First-principles data

| Crystal | Method | Remark | Harmonic enthalpy of formation at 298 K (from solid Mo and Cl2 gas at 1 bar) [eV/atom] |
|---|---|---|---|
| beta-MoCl3 | optB88-vdW//rev-vdW-DF2 | not checked against measurements; open d shells are described poorly without a U | -1.133 |